First-principles data

[transition-state theory on PBEsol with r2SCAN+rVV10's prefactor] Au_1 on clean InP(110) (remark: the same calculation in r2SCAN+rVV10 missed its lab check on barriers; the program warned about an electronic state; only a scale, as the barrier is under 3 kT): single-path hopping rate in the most favourable direction at 100 °C = 1.1e+11 s⁻¹, single-path hopping rate in the most favourable direction at 250 °C = 2.3e+11 s⁻¹, single-path hopping rate in the most favourable direction at 400 °C = 3.3e+11 s⁻¹
[optB88-vdW//rev-vdW-DF2] reaction ZrCp2Cl* → ZrCpCl* + (Cp)* on Al-terminated D023-ZrAl3(110) (remark: the same calculation in rev-vdW-DF2 missed its lab check; the barrier may be far too high, as the path may not begin at the reactant's lowest pose): ETS − EIS, with the adsorbed reactant as initial state = 0.85 eV
[r2SCAN meta-GGA] gallium(III) arsenide, iron interstitial (Fe_i), in its lowest form at each charge: relaxation volume for q = +1, EF at the VBM = 8.8 Å^3, ΔV_rel (q = +1, EF = EC) = 26.5 Å^3, rate of change of the formation energy with equibiaxial tensile strain in (001), charge +1, Fermi level at the top of the valence band = -45 meV/%, rate of change of the formation energy with uniaxial-stress tensile strain along [110], q = +1, Fermi energy at the valence band edge, lowest value over orientations = -27 meV/%, upper limit over orientations of the formation energy vs. tensile strain slope, uniaxial stress along [110], charge +1, Fermi energy at the valence band edge = -18 meV/%
[r2SCAN meta-GGA] gallium(III) nitride, beryllium–boron complex (Be_Ga–B_Ga), charge 0, Cs symmetry, local vibrational mode: the 2nd highest of 11, shared by the defect's Be and B: wave number within the harmonic approximation = 791 cm-1, harmonic local-mode frequency with boron-10 substituted for the defect's boron-11 atom = 796 cm-1
[PW6B95-D3(BJ)//ωB97X-D3(BJ)] homogeneous gas-phase protolytic reaction between GeCl4 and (CH3)3CNH2 producing GeCl3NHC(CH3)3 and HCl: heat of reaction ΔH at 298 K = 30.8 kJ mol⁻¹
[ωB97X-D3(BJ)] homogeneous gas-phase protolytic reaction between Al(CH3)3 and CH3CH2OH producing Al(CH3CH2O)(CH3)2 and CH4: d(Al–O) of the new bond in the first product = 1.70 Å, Mayer bond order (MBO) of the newly formed Al–O bond in the first product = 1.14, Hirshfeld charge q(Al) in the first product = 0.61 e, distance between the newly bonded H and C atoms in the second product = 1.10 Å, Mayer bond order of the new H-C bond in the second product = 1.00
[r2SCAN meta-GGA] niobium disilicide [P6222, hexagonal], copper diffusion via vacancies, on Si's site, paired with a vacancy of Si (remark: this method missed its lab check): extrinsic diffusion activation energy (fixed vacancy concentration) = 0.85 eV
[r2SCAN+rVV10//rev-vdW-DF2] surface step Al(acac)(CH3)2* → Al(CH3)2* + acac* on the nickel (111) surface, acac: acetylacetonate (remark: the same calculation in rev-vdW-DF2 missed its lab check; DFT didn't follow the whole path; the top lies below the separated reactants or products): transition-state energy relative to the gas-phase reactant = -1.13 eV
[r2SCAN-D4/SMD//B3LYP-D4] the aqueous cleavage of the Si-Ge bond of Si(GeH3)2(OH)-GeH3 (a cluster model of SiGe) by water (helped by H3PO4), 3 further explicit waters, etchant at 1 mol/L, direct path with no adduct (remark: this method missed its lab check): free energy of the pre-reaction complex with respect to the isolated reactants at 25 °C = 3.1 kJ mol⁻¹, free energy of TS1 with respect to the isolated reactants at 25 °C (Si–O bond forming, Si–Ge bond breaking, hydrogen transfer) = 94.4 kJ mol⁻¹, G(intermediate) − G(separated reactants) at 25 °C (bond broken, new group on the center) = 74.2 kJ mol⁻¹, relative Gibbs energy of TS2 (2 H transfers, 25 °C, separated reactants = 0) = 64.3 kJ mol⁻¹, Gibbs free energy change from the separated reactants to the product complex at 25 °C = -51.0 kJ mol⁻¹
[r2SCAN ΔSCF on r2SCAN+rVV10 geometries] Ir(111) surface with a 1/4 ML (2×2) oxygen overlayer in fcc hollow sites, O atom (bonded to C; O-C 1.18 Å; one of 2 alike) of intact adsorbed dicobalt hexacarbonyl tert-butylacetylene, coverage 0.98 per nm² (remark: its lab check passed, but had no case like this; at best metastable, as a reacted form is lower): BE(O 1s) relative to the Fermi edge with single-line experimental calibration = 531.10 eV
[harmonic transition-state theory on RPBE//rev-vdW-DF2] MoO2Br2(ads) → MoOBr2(ads) + O(ads) on MoSi2(112) (tetragonal, Si termination, Br precoverage 6.5 nm⁻²), 1.24 nm² cell (remark: the layer has a lower arrangement that the search missed; the saddle has no imaginary mode on a rigid slab; the surface itself rearranges; may be too fast, as any rise to the separated fragments isn't counted): log10 of the reactive sticking coefficient at 300 °C, neglecting site blocking by the layer = -23.3
[r2SCAN with HSE06 band edges] boron carbide [Cm, monoclinic], palladium interstitial (Pd_i), in the growth that favours it most, with chemical potentials relative to the elements of -0.34 eV for Pd (remark: a lower state may be missing; not checked against measurements): energy of formation for net charge +1 with the electron chemical potential at the VBM = 5.21 eV, energy of formation for net charge 0 with the electron chemical potential at the VBM = 6.06 eV, energy of formation for net charge -1 with the electron chemical potential at the VBM = 9.76 eV, energy of formation for net charge -2 with the electron chemical potential at the VBM = 12.78 eV, energy of formation for net charge -3 with the electron chemical potential at the VBM = 16.84 eV, formation energy (EF = Eg/2) = 6.06 eV
[rev-vdW-DF2//r2SCAN+rVV10] GeO2(110) (rutile, initially clean) following 1:2 O-to-Cl exchange of 1.9 O/nm², removal of one surface atom as GeCl4(g), 1.07 nm² cell (remark: not checked against measurements; an upper bound; sensitive to the slab's thickness): E_removal (easiest site found, any ligands from the surface) = 2.59 eV
[r2SCAN-D4//ωB97X-D3(BJ) (ωB97X-V for some structures)] product complex of the vapor-phase ligand redistribution WH2Cl3 + AlH3 → WH3Cl2 + AlH2Cl, doublet (remark: not checked against measurements; a structure keeps a stray imaginary mode; strong spin-orbit coupling is left out): H(298 K) − ΣH(free reactants, 298 K) = -192.6 kJ mol⁻¹
[LAK on r2SCAN geometries] a-InGaZnO (In:Ga:Zn = 1:3:2), O atom (bonded to 1 In and 2 Ga; 3.61 Å from the defect) at interstitial H (charge +1; as a hydroxyl; nearest metals Zn at 2.2 Å, Zn at 2.4 Å, In at 2.6 Å, Zn at 2.6 Å and Ga at 2.9 Å) (remark: such values missed their lab check; a learned potential made the glass): NQCC C_Q for ¹⁷O = 5.30 MHz
[ωB97M-V//ωB97X-D3(BJ)] the reactant complex of the gas-phase abstraction Rh(EtCp)(cod) + OH → Rh(cyclo[C(CH2CH2)CHCHCHCH])(cod) + H2O, doublet; cod: 1,5-cyclooctadiene (remark: not checked against measurements): H(298 K) − ΣH(free reactants, 298 K) = -71.2 kJ mol⁻¹